DFT results

Crystal; Case; Functional; Remark; Result
amorphous multicomponent oxide with In, Ga and Zn cations in a mole ratio of 3:1:2; "In atom (neighbours O at 2.13, 2.17, 2.20, 2.20, 2.26 and 2.27 Å; nearest metal Zn at 3.18 Å; 4.9 Å from the defect) at an O vacancy holding one H (charge 0; as H on metal; the missing O was bonded to 3 In; nearest metals In at 2.0 Å, In at 2.2 Å, In at 2.4 Å, Zn at 3.4 Å and Zn at 3.5 Å)"; r²SCAN; "not checked against measurements; a learned potential made the glass; it may ionize in a larger cell; this method's Ga and In couplings were 30 to 70% too small in two measured radicals; the isotropic part lacks core polarization; this form is never the stable one in HSE06"; "A_iso(¹¹⁵In) 85.6 MHz; ¹¹⁵In HFCC (smallest-magnitude principal component) 84.7 MHz; intermediate-magnitude principal value of the ¹¹⁵In hyperfine tensor 84.8 MHz; largest-magnitude principal value of the ¹¹⁵In hyperfine tensor 87.2 MHz"
amorphous multicomponent oxide with In, Ga and Zn cations in a mole ratio of 4:2:3; "In atom (neighbours O at 2.08, 2.10, 2.11 and 2.13 Å; nearest metal Zn at 3.02 Å; 4.91 Å from the defect) at an O vacancy (charge +1; the missing O was bonded to 2 In and 2 Zn; nearest metals In at 1.9 Å, Zn at 2.2 Å, In at 2.3 Å, Zn at 2.6 Å and In at 3.4 Å)"; LAK on r²SCAN geometries; "not checked against measurements; a learned potential made the glass; the isotropic part lacks core polarization; this form is never the stable one in HSE06"; "A_iso(¹¹⁵In) 32.9 MHz; ¹¹⁵In HFCC (smallest-magnitude principal component) 31.9 MHz; intermediate-magnitude principal value of the ¹¹⁵In hyperfine tensor 31.9 MHz; largest-magnitude principal value of the ¹¹⁵In hyperfine tensor 34.9 MHz"
InGaZnO4 (amorphous, low density, 4.75 g/cm³); "In atom (neighbours O at 2.04, 2.10, 2.14, 2.16 and 2.20 Å; nearest metal In at 3.15 Å; 4.57 Å from the defect) at an O vacancy holding two H (charge +1; as H2; the missing O was bonded to 2 In, 1 Ga and 1 Zn; nearest metals Zn at 2.2 Å, Ga at 2.3 Å, In at 2.6 Å, In at 2.6 Å and Ga at 3.2 Å)"; r²SCAN; "not checked against measurements; a learned potential made the glass; this method's Ga and In couplings were 30 to 70% too small in two measured radicals; the isotropic part lacks core polarization; this form is never the stable one in HSE06"; "A_iso(¹¹⁵In) 39.5 MHz; ¹¹⁵In HFCC (smallest-magnitude principal component) 38.0 MHz; intermediate-magnitude principal value of the ¹¹⁵In hyperfine tensor 38.1 MHz; largest-magnitude principal value of the ¹¹⁵In hyperfine tensor 42.3 MHz"
amorphous multicomponent oxide with In, Ga and Zn cations in a mole ratio of 5:1:3; "In atom (neighbours O at 2.06, 2.12, 2.21, 2.23, 2.28 and 2.57 Å; nearest metal In at 3.18 Å; 4.34 Å from the defect) at an O vacancy (charge +1; the missing O was bonded to 4 In; nearest metals In at 2.0 Å, In at 2.3 Å, In at 2.4 Å, In at 2.6 Å and In at 3.7 Å)"; HSE06 on r²SCAN geometries; "not checked against measurements; a learned potential made the glass; it may ionize in a larger cell; this method's Ga and In couplings were 30 to 70% too small in two measured radicals; the isotropic part lacks core polarization; this form is never the stable one in HSE06"; "A_iso(¹¹⁵In) 121 MHz; ¹¹⁵In HFCC (smallest-magnitude principal component) 119 MHz; intermediate-magnitude principal value of the ¹¹⁵In hyperfine tensor 119 MHz; largest-magnitude principal value of the ¹¹⁵In hyperfine tensor 124 MHz"
amorphous multicomponent oxide with In, Ga and Zn cations in a mole ratio of 2:1:2; "In atom (neighbours O at 2.09, 2.14 and 2.15 Å; nearest metal Ga at 2.95 Å; 1.79 Å from the defect) with the most spin in its sphere at an O vacancy holding one H (charge 0; as H on metal; the missing O was bonded to 2 In and 1 Ga; nearest metals Ga at 1.6 Å, In at 1.8 Å, In at 3.2 Å, Ga at 3.2 Å and Zn at 3.5 Å)"; LAK on r²SCAN geometries; "not checked against measurements; a learned potential made the glass; the isotropic part lacks core polarization; this form is never the stable one in HSE06"; "A_iso(¹¹⁵In) 5733 MHz; ¹¹⁵In HFCC (smallest-magnitude principal component) 5622 MHz; intermediate-magnitude principal value of the ¹¹⁵In hyperfine tensor 5626 MHz; largest-magnitude principal value of the ¹¹⁵In hyperfine tensor 5951 MHz"
amorphous indium-zinc oxide (2:1 In:Zn); "In atom (neighbours O at 2.02, 2.07, 2.10, 2.29 and 2.37 Å; nearest metal Zn at 2.78 Å; 2.72 Å from the defect) at an O vacancy holding one H (charge 0; as H on metal; the missing O was bonded to 3 In; nearest metals In at 2.0 Å, In at 2.0 Å, In at 2.7 Å, In at 3.4 Å and In at 3.5 Å)"; HSE06 on r²SCAN geometries; "not checked against measurements; a learned potential made the glass; it may ionize in a larger cell; this method's Ga and In couplings were 30 to 70% too small in two measured radicals; the isotropic part lacks core polarization; this form is never the stable one in HSE06"; "A_iso(¹¹⁵In) -36.3 MHz; ¹¹⁵In HFCC (smallest-magnitude principal component) -21.7 MHz; intermediate-magnitude principal value of the ¹¹⁵In hyperfine tensor -43.6 MHz; largest-magnitude principal value of the ¹¹⁵In hyperfine tensor -43.7 MHz"
amorphous indium-gallium oxide (2:1 In:Ga); "In atom (neighbours O at 2.11, 2.13, 2.15, 2.17 and 2.26 Å; nearest metal In at 3.16 Å; 4.7 Å from the defect) at an O vacancy (charge +1; the missing O was bonded to 3 In and 1 Ga; nearest metals In at 1.9 Å, In at 2.1 Å, Ga at 2.2 Å, In at 2.7 Å and Ga at 3.3 Å)"; r²SCAN; "not checked against measurements; a learned potential made the glass; this method's Ga and In couplings were 30 to 70% too small in two measured radicals; the isotropic part lacks core polarization; this form is never the stable one in HSE06"; "A_iso(¹¹⁵In) 46.9 MHz; ¹¹⁵In HFCC (smallest-magnitude principal component) 45.5 MHz; intermediate-magnitude principal value of the ¹¹⁵In hyperfine tensor 45.7 MHz; largest-magnitude principal value of the ¹¹⁵In hyperfine tensor 49.5 MHz"
amorphous indium-zinc oxide (1:3 In:Zn); "In atom (neighbours O at 2.10, 2.15, 2.15, 2.16 and 2.22 Å; nearest metal Zn at 2.99 Å; 4.89 Å from the defect) at an O vacancy (charge +1; the missing O was bonded to 1 In and 3 Zn; nearest metals Zn at 2.0 Å, Zn at 2.2 Å, In at 2.4 Å, Zn at 2.8 Å and Zn at 3.4 Å)"; LAK on r²SCAN geometries; "not checked against measurements; a learned potential made the glass; it may ionize in a larger cell; the isotropic part lacks core polarization; this form is never the stable one in HSE06"; "A_iso(¹¹⁵In) 50.2 MHz; ¹¹⁵In HFCC (smallest-magnitude principal component) 50.0 MHz; intermediate-magnitude principal value of the ¹¹⁵In hyperfine tensor 50.1 MHz; largest-magnitude principal value of the ¹¹⁵In hyperfine tensor 50.6 MHz"
amorphous multicomponent oxide with In, Ga and Zn cations in a mole ratio of 1:3:2; "In atom (neighbours O at 2.04, 2.10, 2.13 and 2.25 Å; nearest metal Ga at 3.07 Å; 2.04 Å from the defect) at an O vacancy (charge +1; the missing O was bonded to 2 In, 1 Ga and 1 Zn; nearest metals In at 2.0 Å, In at 2.0 Å, Ga at 2.2 Å, Zn at 2.5 Å and Zn at 3.6 Å)"; LAK on r²SCAN geometries; "not checked against measurements; a learned potential made the glass; the isotropic part lacks core polarization; this form is never the stable one in HSE06"; "A_iso(¹¹⁵In) 916 MHz; ¹¹⁵In HFCC (smallest-magnitude principal component) 883 MHz; intermediate-magnitude principal value of the ¹¹⁵In hyperfine tensor 886 MHz; largest-magnitude principal value of the ¹¹⁵In hyperfine tensor 978 MHz"
amorphous indium-zinc oxide (1:1 In:Zn); "In atom (neighbours O at 2.05, 2.07, 2.11 and 2.20 Å; H at 2.07 Å; nearest metal Zn at 3.05 Å; 2.07 Å from the defect) at interstitial H (charge 0; as H on metal; nearest metals Zn at 1.7 Å, In at 2.1 Å, In at 2.4 Å, In at 3.0 Å and In at 3.3 Å)"; r²SCAN; "a learned potential made the glass; the structure isn't a minimum in HSE06; this method's Ga and In couplings were 30 to 70% too small in two measured radicals; the isotropic part lacks core polarization; this form is never the stable one in HSE06"; "A_iso(¹¹⁵In) -132 MHz; ¹¹⁵In HFCC (smallest-magnitude principal component) -114 MHz; intermediate-magnitude principal value of the ¹¹⁵In hyperfine tensor -139 MHz; largest-magnitude principal value of the ¹¹⁵In hyperfine tensor -143 MHz"
amorphous indium-zinc oxide (1:5 In:Zn); "In atom (neighbours O at 2.11, 2.12, 2.17, 2.20 and 2.26 Å; nearest metal In at 3.10 Å; 5.67 Å from the defect) at an O vacancy (charge +1; the missing O was bonded to 3 In; nearest metals In at 1.9 Å, In at 2.2 Å, In at 2.9 Å, Zn at 3.1 Å and Zn at 3.2 Å)"; LAK on r²SCAN geometries; "not checked against measurements; a learned potential made the glass; it may ionize in a larger cell; the isotropic part lacks core polarization; this form is never the stable one in HSE06"; "A_iso(¹¹⁵In) 23.6 MHz; ¹¹⁵In HFCC (smallest-magnitude principal component) 23.5 MHz; intermediate-magnitude principal value of the ¹¹⁵In hyperfine tensor 23.5 MHz; largest-magnitude principal value of the ¹¹⁵In hyperfine tensor 23.8 MHz"
amorphous multicomponent oxide with In, Ga and Zn cations in a mole ratio of 1:3:6; "In atom (neighbours O at 2.09, 2.09, 2.16, 2.24, 2.24 and 2.29 Å; nearest metal Ga at 3.02 Å; 4.97 Å from the defect) at an O vacancy holding one H (charge 0; as H on metal; the missing O was bonded to 1 Ga and 2 Zn; nearest metals Ga at 1.7 Å, Zn at 1.8 Å, Zn at 2.2 Å, Zn at 2.6 Å and Ga at 3.2 Å)"; HSE06 on r²SCAN geometries; "not checked against measurements; a learned potential made the glass; this method's Ga and In couplings were 30 to 70% too small in two measured radicals; the isotropic part lacks core polarization; this form is never the stable one in HSE06"; "A_iso(¹¹⁵In) 87.0 MHz; ¹¹⁵In HFCC (smallest-magnitude principal component) 84.0 MHz; intermediate-magnitude principal value of the ¹¹⁵In hyperfine tensor 84.0 MHz; largest-magnitude principal value of the ¹¹⁵In hyperfine tensor 92.0 MHz"
amorphous multicomponent oxide with In, Ga and Zn cations in a mole ratio of 2:1:1; "In atom (neighbours O at 2.11, 2.12, 2.14 and 2.16 Å; nearest metal Zn at 2.84 Å; 1.92 Å from the defect) with the most spin in its sphere at an O vacancy (charge +1; the missing O was bonded to 3 In and 1 Zn; nearest metals In at 1.9 Å, Zn at 2.2 Å, In at 2.3 Å, In at 2.4 Å and Ga at 3.3 Å)"; r²SCAN; "not checked against measurements; a learned potential made the glass; this method's Ga and In couplings were 30 to 70% too small in two measured radicals; the isotropic part lacks core polarization; this form is never the stable one in HSE06"; "A_iso(¹¹⁵In) 2824 MHz; ¹¹⁵In HFCC (smallest-magnitude principal component) 2749 MHz; intermediate-magnitude principal value of the ¹¹⁵In hyperfine tensor 2752 MHz; largest-magnitude principal value of the ¹¹⁵In hyperfine tensor 2971 MHz"
amorphous multicomponent oxide with In, Ga and Zn cations in a mole ratio of 2:3:1; "In atom (neighbours O at 2.12, 2.14, 2.23 and 2.36 Å; H at 2.03 Å; nearest metal Ga at 2.90 Å; 1.84 Å from the defect) at an O vacancy holding one H (charge 0; as H on metal; the missing O was bonded to 1 In and 2 Ga; nearest metals In at 1.8 Å, Ga at 1.9 Å, Ga at 2.4 Å, Zn at 2.8 Å and In at 3.0 Å)"; HSE06 on r²SCAN geometries; "not checked against measurements; a learned potential made the glass; this method's Ga and In couplings were 30 to 70% too small in two measured radicals; the isotropic part lacks core polarization; this form is never the stable one in HSE06"; "A_iso(¹¹⁵In) 1145 MHz; ¹¹⁵In HFCC (smallest-magnitude principal component) 1096 MHz; intermediate-magnitude principal value of the ¹¹⁵In hyperfine tensor 1108 MHz; largest-magnitude principal value of the ¹¹⁵In hyperfine tensor 1231 MHz"
amorphous multicomponent oxide with In, Ga and Zn cations in a mole ratio of 4:1:1; "In atom (neighbours O at 2.07, 2.11, 2.13, 2.17, 2.19 and 2.47 Å; nearest metal In at 3.23 Å; 5.08 Å from the defect) at an O vacancy holding one H (charge 0; as H on metal; the missing O was bonded to 3 In and 1 Zn; nearest metals In at 1.9 Å, Ga at 1.9 Å, In at 2.5 Å, In at 3.0 Å and Zn at 3.0 Å)"; r²SCAN; "not checked against measurements; a learned potential made the glass; the structure isn't a minimum in HSE06; it may ionize in a larger cell; this method's Ga and In couplings were 30 to 70% too small in two measured radicals; the isotropic part lacks core polarization; this form is never the stable one in HSE06"; "A_iso(¹¹⁵In) 37.0 MHz; ¹¹⁵In HFCC (smallest-magnitude principal component) 36.3 MHz; intermediate-magnitude principal value of the ¹¹⁵In hyperfine tensor 36.5 MHz; largest-magnitude principal value of the ¹¹⁵In hyperfine tensor 38.1 MHz"
amorphous multicomponent oxide with In, Ga and Zn cations in a mole ratio of 1:2:1; "In atom (neighbours O at 2.12, 2.15, 2.17 and 2.27 Å; nearest metal Zn at 3.16 Å; 1.84 Å from the defect) with the most spin in its sphere at an O vacancy (charge +1; the missing O was bonded to 1 In and 2 Zn; nearest metals Zn at 1.8 Å, In at 1.8 Å, Zn at 1.9 Å, Ga at 3.5 Å and Ga at 3.7 Å)"; HSE06 on r²SCAN geometries; "not checked against measurements; a learned potential made the glass; this method's Ga and In couplings were 30 to 70% too small in two measured radicals; the isotropic part lacks core polarization; this form is never the stable one in HSE06"; "A_iso(¹¹⁵In) 4464 MHz; ¹¹⁵In HFCC (smallest-magnitude principal component) 4383 MHz; intermediate-magnitude principal value of the ¹¹⁵In hyperfine tensor 4388 MHz; largest-magnitude principal value of the ¹¹⁵In hyperfine tensor 4621 MHz"
amorphous multicomponent oxide with In, Ga and Zn cations in a mole ratio of 2:1:3; "In atom (neighbours O at 2.09, 2.20, 2.24, 2.27 and 2.31 Å; nearest metal Zn at 2.96 Å; 1.83 Å from the defect) at an O vacancy holding one H (charge 0; as H on metal; the missing O was bonded to 2 In, 1 Ga and 1 Zn; nearest metals In at 1.7 Å, In at 1.8 Å, Ga at 2.5 Å, Zn at 2.6 Å and Zn at 3.2 Å)"; HSE06 on r²SCAN geometries; "not checked against measurements; a learned potential made the glass; this method's Ga and In couplings were 30 to 70% too small in two measured radicals; the isotropic part lacks core polarization; this form is never the stable one in HSE06"; "A_iso(¹¹⁵In) 1534 MHz; ¹¹⁵In HFCC (smallest-magnitude principal component) 1466 MHz; intermediate-magnitude principal value of the ¹¹⁵In hyperfine tensor 1470 MHz; largest-magnitude principal value of the ¹¹⁵In hyperfine tensor 1666 MHz"
amorphous indium-zinc oxide (1:2 In:Zn); "In atom (neighbours O at 2.07, 2.09, 2.18, 2.21 and 2.28 Å; nearest metal Zn at 3.08 Å; 5.03 Å from the defect) at an O vacancy (charge +1; the missing O was bonded to 3 In and 2 Zn; nearest metals Zn at 1.8 Å, In at 2.2 Å, In at 2.4 Å, Zn at 2.5 Å and In at 2.7 Å)"; LAK on r²SCAN geometries; "not checked against measurements; a learned potential made the glass; it may ionize in a larger cell; the isotropic part lacks core polarization; this form is never the stable one in HSE06"; "A_iso(¹¹⁵In) 32.3 MHz; ¹¹⁵In HFCC (smallest-magnitude principal component) 31.7 MHz; intermediate-magnitude principal value of the ¹¹⁵In hyperfine tensor 32.0 MHz; largest-magnitude principal value of the ¹¹⁵In hyperfine tensor 33.1 MHz"
amorphous multicomponent oxide with In, Ga and Zn cations in a mole ratio of 1:1:4; "In atom (neighbours O at 2.11, 2.18, 2.18, 2.23, 2.25 and 2.35 Å; nearest metal Zn at 3.03 Å; 4.49 Å from the defect) at an O vacancy (charge +1; the missing O was bonded to 4 Zn; nearest metals Zn at 1.8 Å, Zn at 1.9 Å, Zn at 2.0 Å, Zn at 2.3 Å and Ga at 3.5 Å)"; HSE06 on r²SCAN geometries; "not checked against measurements; a learned potential made the glass; this method's Ga and In couplings were 30 to 70% too small in two measured radicals; the isotropic part lacks core polarization; this form is never the stable one in HSE06"; "A_iso(¹¹⁵In) 30.7 MHz; ¹¹⁵In HFCC (smallest-magnitude principal component) 30.1 MHz; intermediate-magnitude principal value of the ¹¹⁵In hyperfine tensor 30.2 MHz; largest-magnitude principal value of the ¹¹⁵In hyperfine tensor 31.8 MHz"
amorphous indium-gallium oxide (1:5 In:Ga); "In atom (neighbours O at 2.13, 2.14, 2.16, 2.17, 2.22 and 2.43 Å; nearest metal Ga at 3.06 Å; 3.64 Å from the defect) at an O vacancy (charge +1; the missing O was bonded to 3 Ga; nearest metals Ga at 1.5 Å, Ga at 2.4 Å, Ga at 2.7 Å, Ga at 2.8 Å and Ga at 3.1 Å)"; r²SCAN; "not checked against measurements; a learned potential made the glass; it may ionize in a larger cell; this method's Ga and In couplings were 30 to 70% too small in two measured radicals; the isotropic part lacks core polarization; this form is never the stable one in HSE06"; "A_iso(¹¹⁵In) 130 MHz; ¹¹⁵In HFCC (smallest-magnitude principal component) 128 MHz; intermediate-magnitude principal value of the ¹¹⁵In hyperfine tensor 129 MHz; largest-magnitude principal value of the ¹¹⁵In hyperfine tensor 134 MHz"
amorphous multicomponent oxide with In, Ga and Zn cations in a mole ratio of 1:1:2; "In atom (neighbours O at 2.07, 2.08, 2.14 and 2.15 Å; nearest metal In at 3.00 Å; 2.8 Å from the defect) at an O vacancy holding one H (charge 0; as H on metal; the missing O was bonded to 3 In and 1 Zn; nearest metals Zn at 1.9 Å, In at 2.2 Å, In at 2.8 Å, In at 3.4 Å and Zn at 3.8 Å)"; LAK on r²SCAN geometries; "not checked against measurements; a learned potential made the glass; the isotropic part lacks core polarization; this form is never the stable one in HSE06"; "A_iso(¹¹⁵In) 181 MHz; ¹¹⁵In HFCC (smallest-magnitude principal component) 148 MHz; intermediate-magnitude principal value of the ¹¹⁵In hyperfine tensor 150 MHz; largest-magnitude principal value of the ¹¹⁵In hyperfine tensor 246 MHz"
amorphous multicomponent oxide with In, Ga and Zn cations in a mole ratio of 3:1:1; "In atom (neighbours O at 2.10, 2.18, 2.18, 2.22, 2.25 and 2.34 Å; nearest metal Zn at 2.98 Å; 3.66 Å from the defect) at interstitial H (charge 0; as H on metal; nearest metals Zn at 1.7 Å, In at 1.9 Å, In at 3.4 Å, In at 3.5 Å and Zn at 3.6 Å)"; LAK on r²SCAN geometries; "a learned potential made the glass; the structure isn't a minimum in HSE06; the isotropic part lacks core polarization; this form is never the stable one in HSE06"; "A_iso(¹¹⁵In) -63.6 MHz; ¹¹⁵In HFCC (smallest-magnitude principal component) -62.0 MHz; intermediate-magnitude principal value of the ¹¹⁵In hyperfine tensor -63.8 MHz; largest-magnitude principal value of the ¹¹⁵In hyperfine tensor -65.0 MHz"
amorphous indium-gallium oxide (1:1 In:Ga); "In atom (neighbours O at 2.07, 2.10, 2.12 and 2.17 Å; nearest metal Ga at 2.99 Å; 2.06 Å from the defect) with the most spin in its sphere at an O vacancy (charge +1; the missing O was bonded to 3 In and 1 Ga; nearest metals In at 2.1 Å, In at 2.2 Å, In at 2.5 Å, Ga at 3.2 Å and Ga at 3.2 Å)"; HSE06 on r²SCAN geometries; "not checked against measurements; a learned potential made the glass; this method's Ga and In couplings were 30 to 70% too small in two measured radicals; the isotropic part lacks core polarization; this form is never the stable one in HSE06"; "A_iso(¹¹⁵In) 2218 MHz; ¹¹⁵In HFCC (smallest-magnitude principal component) 2150 MHz; intermediate-magnitude principal value of the ¹¹⁵In hyperfine tensor 2156 MHz; largest-magnitude principal value of the ¹¹⁵In hyperfine tensor 2349 MHz"
amorphous indium-gallium oxide (1:2 In:Ga); "In atom (neighbours O at 2.10, 2.13, 2.15, 2.15 and 2.23 Å; nearest metal Ga at 3.18 Å; 3.82 Å from the defect) at an O vacancy holding one H (charge 0; as H on metal; the missing O was bonded to 3 In and 1 Ga; nearest metals Ga at 1.8 Å, In at 2.2 Å, In at 2.4 Å, In at 2.8 Å and Ga at 3.0 Å)"; LAK on r²SCAN geometries; "not checked against measurements; a learned potential made the glass; the isotropic part lacks core polarization; this form is never the stable one in HSE06"; "A_iso(¹¹⁵In) 79.0 MHz; ¹¹⁵In HFCC (smallest-magnitude principal component) 76.0 MHz; intermediate-magnitude principal value of the ¹¹⁵In hyperfine tensor 77.0 MHz; largest-magnitude principal value of the ¹¹⁵In hyperfine tensor 84.0 MHz"
amorphous multicomponent oxide with In, Ga and Zn cations in a mole ratio of 3:2:1; "metal with the most spin at an O vacancy holding one H (charge 0; with one electron trapped on metals)"; r²SCAN; "not checked against measurements; a learned potential made the glass; this method's Ga and In couplings were 30 to 70% too small in two measured radicals; the isotropic part lacks core polarization; such forms are almost never the stable ones; most sites may ionize in a larger cell"; "isotropic ¹¹⁵In hyperfine coupling (mean over 4 sites where that is In) 3610 MHz; isotropic ¹¹⁵In HFCC (minimum over 4 sites with In as that atom) 2167 MHz; maximum isotropic ¹¹⁵In hyperfine coupling constant among 4 sites where that atom is In 5119 MHz; scatter (1σ) of the isotropic ¹¹⁵In hyperfine coupling (over 4 sites where that is In) 1474 MHz"
amorphous multicomponent oxide with In, Ga and Zn cations in a mole ratio of 10:1:1; "In atom (neighbours O at 2.05, 2.08 and 2.08 Å; nearest metal In at 3.21 Å; 3.77 Å from the defect) with the most spin in its sphere at an O vacancy holding one H (charge 0; as H on metal; the missing O was bonded to 3 In; nearest metals In at 2.1 Å, In at 2.1 Å, In at 3.1 Å, In at 3.7 Å and Ga at 3.7 Å)"; LAK on r²SCAN geometries; "not checked against measurements; a learned potential made the glass; it may ionize in a larger cell; the isotropic part lacks core polarization; this form is never the stable one in HSE06"; "A_iso(¹¹⁵In) 5334 MHz; ¹¹⁵In HFCC (smallest-magnitude principal component) 5253 MHz; intermediate-magnitude principal value of the ¹¹⁵In hyperfine tensor 5254 MHz; largest-magnitude principal value of the ¹¹⁵In hyperfine tensor 5495 MHz"
amorphous multicomponent oxide with In, Ga and Zn cations in a mole ratio of 1:4:1; "In atom (neighbours O at 2.07, 2.12, 2.15, 2.16 and 2.26 Å; nearest metal Zn at 3.14 Å; 6.0 Å from the defect) at an O vacancy holding one H (charge 0; as H on metal; the missing O was bonded to 1 In, 2 Ga and 1 Zn; nearest metals Ga at 1.8 Å, Zn at 2.1 Å, In at 2.3 Å, Ga at 2.5 Å and Ga at 3.5 Å)"; HSE06 on r²SCAN geometries; "not checked against measurements; a learned potential made the glass; it may ionize in a larger cell; this method's Ga and In couplings were 30 to 70% too small in two measured radicals; the isotropic part lacks core polarization; this form is never the stable one in HSE06"; "A_iso(¹¹⁵In) 75.0 MHz; ¹¹⁵In HFCC (smallest-magnitude principal component) 75.0 MHz; intermediate-magnitude principal value of the ¹¹⁵In hyperfine tensor 75.0 MHz; largest-magnitude principal value of the ¹¹⁵In hyperfine tensor 76.0 MHz"